Computed values

We ran BEEF-vdW on rescaled rev-vdW-DF2 geometries on a substitutional C impurity at a lattice site 5.2 Å beneath the (110) surface of Rh (C relaxes off the site) (remark: the same calculation in rev-vdW-DF2 missed its lab check on pure metals) and found that its substitutional defect formation energy (μ_C from gaseous CH₄ minus 2 H₂, μ_Rh from bulk solid Rh) is 3.31 eV.

When P substituting for one Mo atom at a depth of 2.4 Å in Si-terminated hexagonal MoSi₂(10-11) (P relaxes off the site) is calculated with BEEF-vdW on rescaled rev-vdW-DF2 geometries (remark: the same calculation in rev-vdW-DF2 missed its lab check on pure metals; metastable, as a structure with a displaced host atom lies lower), the substitution energy of P for Mo (P referenced to gas-phase PH₃ minus 3/2 H₂, Mo to solid Mo) is 2.89 eV and the ΔE_seg (this site minus the equivalent site at 4.6 Å depth) is -1.31 eV.

We ran rev-vdW-DF2 on the γ-TiAl(110) slab with one C-for-Al substitution 5.5 Å from its Al-terminated surface (indices of the four-atom cell, C relaxes off the site) (remark: this method missed its lab check on pure metals) and found that its substitutional defect formation energy (μ_C from gaseous CH₄ minus 2 H₂, μ_Al from bulk solid Al) is 3.05 eV.

We ran r²SCAN+rVV10 on rescaled rev-vdW-DF2 geometries on Ta in place of one Ir atom 4.4 Å below the Ir(111) surface (remark: the same calculation in rev-vdW-DF2 missed its lab check on pure metals) and found that its substitutional energy of Ta at the Ir site (μ_Ta and μ_Ir from the pure solids) is -2.39 eV.

We ran BEEF-vdW on rescaled rev-vdW-DF2 geometries on substitutional N on the Si site 2.8 Å below the Si/Ti-terminated C54-TiSi₂(131) surface (axes a < b < c, N relaxes off the site) (remark: the same calculation in rev-vdW-DF2 missed its lab check on pure metals) and found that its substitution energy of N for Si (N referenced to gas-phase NH₃ minus 3/2 H₂, Si to solid Si) is 2.44 eV and its ΔE_seg (this site minus the equivalent site at 4.6 Å depth) is -0.38 eV.

When substitutional Hf at a lattice site 0.8 Å below the stepped Ru(10-15) surface is calculated with RPBE on rescaled rev-vdW-DF2 geometries (remark: the same calculation in rev-vdW-DF2 missed its lab check on pure metals), the substitutional energy of Hf at the Ru site (μ_Hf and μ_Ru from the pure solids) is -1.65 eV and the ΔE_seg (this site minus the equivalent site at 3.9 Å depth) is -0.79 eV.

When Zn_Ni in NiSi(111) (Ni/Si-terminated, site depth 1.7 Å) (axes b < a < c) is calculated with rev-vdW-DF2 (remark: this method missed its lab check on pure metals; metastable, as the impurity lies lower away from the site), the substitution energy of Zn for Ni relative to solid Zn and ferromagnetic bulk Ni is 1.68 eV and the ΔE_seg (this site minus the equivalent site at 4.0 Å depth) is -0.34 eV.

When substitutional Ga at the Co site 2.1 Å below the Al/Co-terminated CoAl(110) surface is calculated with rev-vdW-DF2 (remark: this method missed its lab check on pure metals; run without spin, though it may be magnetic; metastable, as a structure with a displaced host atom lies lower), the substitution energy of Ga for Co (Ga referenced to gas-phase GaH₃ minus 3/2 H₂, Co to ferromagnetic bulk Co) is -0.27 eV and the ΔE_seg (this site minus the equivalent site at 4.1 Å depth) is -0.87 eV.